Simulation summary

Crystal; Symmetry; Case; Theory; Result
2H-MoTe2; P63/mmc; Fe substituting for Mo, under +2% of biaxial strain in the (0001) plane, 1 in 8; vdW-DF-cx; calculated ε(lowest unoccupied) − ε(highest occupied) 0.070 eV
thorium diantimonide (ThSb2); Cmme; neutral Th monovacancy (VTh), biaxially strained by +1.5% in the (110) plane, supercell of 24 atoms, antimony-rich; PET-MAD-S 1.6 (machine-learned potential); defect formation energy 2.31 eV